DFT results

Crystal & Space group & System & Theory & Remark & Result \\
\hline
Nb-Co-Al compound NbCoAl$_5$ & P4/mmm & neutral vacant Nb site, 28-atom cell & r²SCAN & - & DOS within ~0.4 eV of E$_F$ 0.365 states/eV per atom \\
tungsten tin sulfide W$_4$SnS$_{10}$ & Cm & - & HSE06+D3(BJ) & doubtful: the gap is so narrow that the bands may be inverted & hole effective mass (harmonic mean over directions) 1.609 m0 \\
cesium thallium manganese chloride Cs$_2$TlMnCl$_6$ & Fm$\bar{3}$m & (110)-oriented surface, 7.5 Å film & r²SCAN & - & electron affinity χ 5.55 eV \\
magnesium mercury sulfide Mg$_2$HgS$_3$ & Fdd2 & - & r²SCAN & - & calculated energy band gap 2.20 eV \\
Bi2Te3-type indium(III) telluride & - & Re incorporated on the In sublattice, 1 in 14 & r²SCAN & - & DOS within ~0.4 eV of E$_F$ 0.311 states/eV per atom \\
ZrTiGe$_2$O$_8$ & Cm & neutral vacant O site (site 1 of 8), 36-atom cell & PBEsol & - & calculated largest energy gap near the Fermi level 1.737 eV; calculated gap between the highest occupied and lowest unoccupied levels 1.737 eV \\
tantalum nickel arsenide TaNi$_7$As$_2$ & I4/mmm & neutral Ta antisite on the Ni site (12-fold site), 50-atom cell & HISS & - & DOS within ~0.4 eV of E$_F$ 0.411 states/eV per atom \\
Ta-Fe-Co compound Ta$_2$Fe$_3$Co & P6$_3$/mmc & (10$\bar{1}$0)-oriented surface, 8.1 Å film & r²SCAN & - & surface energy σ 2.79 J/m² \\
Au-Zn-Sn compound Au$_3$ZnSn$_3$ & R$\bar{3}$ & (11$\bar{2}$0)-oriented surface, 7.9 Å film & r²SCAN & - & work function Φ 4.36 eV \\
PbBiO2F & P21/m & - & LDA & - & electron effective mass m* 0.50 m0 \\
AuAg$_2$SiSe$_4$ & I$\bar{4}$2m & Al incorporated on the Si sublattice, 1 in 4 & HSE06 & - & DOS within ~0.4 eV of E$_F$ 0.440 states/eV per atom \\
YZrCo2 & P4/mmm & - & LDA & doubtful: it includes the strain energy of another functional's geometry & formation energy -0.27 eV atom⁻¹ \\
FrCsH2O2 & Cm & - & HSE06 & - & calculated energy band gap 4.68 eV \\
Ag-Cu compound Ag$_9$Cu & C2/m & (100)-oriented surface, 9.9 Å film & PET-OMAD-S (machine-learned potential) & - & surface energy σ 1.17 J/m² \\
Ru2NiCuAl4 & Cm & Fe substituting for Ni, 1 in 4 & HSE12s & - & DOS within ~0.4 eV of E$_F$ 0.272 states/eV per atom \\
Y2ZrZn3 & P-3m1 & (10-10) surface, 4.2 Å film & MGGAC & - & calculated energy band gap 0.00 eV \\